Q: What does r2SCAN+rVV10 give for MoFeSi in F-43m?
A: The crystallographic density Dx is 7.22 g/cm³, the E_hull (compound itself excluded from the hull) is 129 meV per atom, the atomisation energy per atom is 5.47 eV/atom and the N(EF) is 0.04 per eV per atom.

Q: What does DFT (r2SCAN) give for LiAg2Sb in Fm-3m, cubic?
A: The degree of current spin polarization (negative when minority-spin dominated) is 0.00 %, the minimum plasma energy ħω_p over all directions is 2.94 eV, the maximum plasma frequency over all directions is 2.94 eV, the product of bulk resistivity and electron mean free path is 51.5 10⁻¹⁶ Ω m², the resistivity–mean free path product along the most favorable axis is 51.5 10⁻¹⁶ Ω m² and the resistivity × electron MFP, worst axis is 51.5 10⁻¹⁶ Ω m².

Q: What does DFT-PBEsol give for TaNb2N4 in P4/mmm, tetragonal (wavelength: 633, thickness: 10)?
A: The yellowness (b*) is 8, the C*ab is 13, the solar absorptivity of a planar surface is 37 %, the T_vis (daylight, 10 nm thick film) is 26 %, the hyperbolic bandwidth is 0.00 eV and the difference in reflectivity between polarization directions at a wavelength of 633 nm is 13 points.

Task: estimate the r2SCAN+rVV10 result for BeB2Se4 in I-4, tetragonal.
Answer: bulk modulus B0 82 GPa

Task: estimate the perturbation theory (r2SCAN) result for Zr2Ni2InBi in I-42d, tetragonal (temperature: 900, bands: hse06, carriers: electrons, doping: 19).
Answer: ε∞ (AMSET input) 21.2

Task: estimate the DFT (r2SCAN) result for BeCo2N2 in Pm, monoclinic.
Answer: formation energy from the elements -0.04 eV/atom

Task: estimate the phonons at Γ and the response to a field (r2SCAN) result for Mg7Si2Bi2 in R-3m, rhombohedral (temperature: 900, bands: hse06, carriers: holes, doping: 19).
Answer: total (electronic + ionic) dielectric constant passed to AMSET 23.9 and effective PO phonon energy ħω_PO 31 meV

Q: What does PBE0 give for Cs2Er2WO4(AsO4)2 in P212121, orthorhombic?
A: The crystallographic density Dx is 5.40 g/cm³ and the E_hull (compound itself excluded from the hull) is 1 meV per atom.